Computed values

clean (111) surface of bixbyite In$_{2}$O$_{3}$, ligand transfer O* + CF4 → O-CF3* + F*, which hands F to a top In atom (originally bonded to 5 O), 1.78 nm² surface cell
functional: HSE06-D3(BJ)//r2SCAN+rVV10
remark: not checked against measurements
adsorption energy before reaction (negative if bound): -0.24 eV